Formula & Symmetry & System & Theory & Result \\
\hline
tetragonal WCo$_{4}$ & I4/m & - & DFT (r2SCAN) & density of electronic states g(E) within roughly 0.4 eV on either side of the Fermi level 0.839 states/eV per atom; spin polarisation near the Fermi level -60.05 %; largest local magnetic moment (spin contribution) 1.412 μ_B \\
Zr5Pb3As & P63/mcm & neutral Pb-on-Zr antisite (7-fold site), 36-atom cell & DFT (PBEsol) & density of electronic states g(E) within roughly 0.4 eV on either side of the Fermi level 0.535 states/eV per atom \\
monoclinic Ti$_{6}$C$_{2}$NO$_{3}$ & C2/m & neutral titanium-site vacancy (V$_\text{Ti}$) (site 2 of 2), 36-atom supercell & DFT (PBEsol) & density of electronic states g(E) within roughly 0.4 eV on either side of the Fermi level 0.386 states/eV per atom \\
CaMg3La2Pt4 & C222 & - & revTPSS & density of electronic states g(E) within roughly 0.4 eV on either side of the Fermi level 0.521 states/eV per atom \\
NbSnS3Se & P3m1 & N substituting for S (site 6 of 6), 1 in 18 & HISS & density of electronic states g(E) within roughly 0.4 eV on either side of the Fermi level 0.275 states/eV per atom \\
rhombohedral Ti$_{7}$C$_{3}$N$_{4}$ & R$\bar{3}$m & zirconium atom occupying a titanium lattice site (Zr$_\text{Ti}$) (site 2 of 4), 4.76% Zr substitution & DFT (r2SCAN) & density of electronic states g(E) within roughly 0.4 eV on either side of the Fermi level 0.321 states/eV per atom \\
hexagonal LuIrAl & P$\bar{6}$2m & tin atom occupying an aluminum lattice site (Sn$_\text{Al}$), 16.7% Sn substitution & HISS & density of electronic states g(E) within roughly 0.4 eV on either side of the Fermi level 0.436 states/eV per atom \\
tetragonal Pd$_{12}$AuBi$_{3}$ & P4/mmm & - & BEEF-vdW & density of electronic states g(E) within roughly 0.4 eV on either side of the Fermi level 0.568 states/eV per atom \\
rhombohedral Sr$_{3}$SbO$_{6}$ & R$\bar{3}$ & tantalum atom occupying a strontium lattice site (Ta$_\text{Sr}$) (site 1 of 2), 1/12 substitution & TM & density of electronic states g(E) within roughly 0.4 eV on either side of the Fermi level 0.446 states/eV per atom \\
trigonal Ba$_{7}$Al$_{13}$ & P$\bar{3}$m1 & - & DFT (PBEsol) & density of electronic states g(E) within roughly 0.4 eV on either side of the Fermi level 0.484 states/eV per atom \\
Ti4IrCo & P4/mmm & Mg substituting for Ti (next to 4 Co, 1 Ir and 9 Ti), 1 in 16 & DFT (PBEsol) & density of electronic states g(E) within roughly 0.4 eV on either side of the Fermi level 0.940 states/eV per atom; spin polarisation near the Fermi level -0.17 %; total spin moment per cell 0.424 μ_B; largest local magnetic moment (spin contribution) 0.152 μ_B \\
tetragonal MgCu$_{2}$Zn$_{4}$ & I4/mmm & manganese atom occupying a magnesium lattice site (Mn$_\text{Mg}$), 1/4 substitution & DFT (PBEsol) & density of electronic states g(E) within roughly 0.4 eV on either side of the Fermi level 0.302 states/eV per atom; spin polarisation near the Fermi level -6.10 %; total spin moment per cell 3.362 μ_B; largest local magnetic moment (spin contribution) 3.519 μ_B \\
tetragonal Mg$_{14}$GaSn & P4/mmm & neutral oxygen interstitial defect (O$_\text{i}$), 32-atom supercell & BLYP & density of electronic states g(E) within roughly 0.4 eV on either side of the Fermi level 0.397 states/eV per atom \\
trigonal Hf$_{3}$TiSe$_{5}$Te$_{3}$ & P3m1 & antimony atom occupying a selenium lattice site (Sb$_\text{Se}$) (site 5 of 5), 5% Sb substitution & r²SCAN+D3(BJ) & density of electronic states g(E) within roughly 0.4 eV on either side of the Fermi level 0.254 states/eV per atom \\
Ag2CuAu3I8 & C2 & - & DFT (PBEsol) & density of electronic states g(E) within roughly 0.4 eV on either side of the Fermi level 0.635 states/eV per atom; ΔE$_{mix}$ vs. I$\bar{4}$ AgCu$_{2}$I$_{4}$ and I$\bar{4}$ AgAu$_{2}$I$_{4}$ -0.920 meV/atom \\
Sc4Pd3Zn & P4/mmm & neutral Pd vacancy (next to 5 Pd, 8 Sc and 1 Zn), 32-atom cell & DFT (r2SCAN) & density of electronic states g(E) within roughly 0.4 eV on either side of the Fermi level 0.703 states/eV per atom \\
tetragonal LaCo$_{2}$BP & I4mm & - & optB86b-vdW & density of electronic states g(E) within roughly 0.4 eV on either side of the Fermi level 0.631 states/eV per atom \\
trigonal TiNbCSn & P$\bar{3}$m1 & neutral niobium on the titanium site (Nb$_\text{Ti}$), 32-atom supercell & HSE12s & density of electronic states g(E) within roughly 0.4 eV on either side of the Fermi level 0.421 states/eV per atom \\
tetragonal VPt$_{6}$Pd & P4/mmm & neutral platinum-site vacancy (v$_\text{Pt}$) (next to 2 Pd, 8 Pt and 2 V), 32-atom supercell & r²SCAN+rVV10 & density of electronic states g(E) within roughly 0.4 eV on either side of the Fermi level 0.940 states/eV per atom \\
tetragonal Zr$_{5}$Ga$_{3}$ & I4/mcm & - & N12 & density of electronic states g(E) within roughly 0.4 eV on either side of the Fermi level 1.060 states/eV per atom \\
trigonal PdNi$_{5}$ & P$\bar{3}$m1 & platinum atom occupying a nickel lattice site (Pt$_\text{Ni}$) (site 3 of 3), 20% Pt substitution & OFR2 & density of electronic states g(E) within roughly 0.4 eV on either side of the Fermi level 1.336 states/eV per atom; spin polarisation near the Fermi level -59.24 %; total spin moment per cell 3.272 μ_B; largest local magnetic moment (spin contribution) 0.779 μ_B \\
trigonal Pt$_{2}$Al$_{3}$ & P$\bar{3}$m1 & iron atom occupying an aluminum lattice site (Fe$_\text{Al}$) (6-fold site), 1/18 substitution & HISS & density of electronic states g(E) within roughly 0.4 eV on either side of the Fermi level 0.177 states/eV per atom; spin polarisation near the Fermi level -6.57 %; total spin moment per cell 3.696 μ_B; largest local magnetic moment (spin contribution) 3.519 μ_B \\
tetragonal BaMg$_{4}$Ge$_{3}$ & P4/mmm & - & revTPSS & density of electronic states g(E) within roughly 0.4 eV on either side of the Fermi level 0.188 states/eV per atom \\
Ba2Pt3PdGa4 & C222 & neutral Pd-on-Ga antisite (site 1 of 3), 30-atom cell & HSE12 & density of electronic states g(E) within roughly 0.4 eV on either side of the Fermi level 0.383 states/eV per atom \\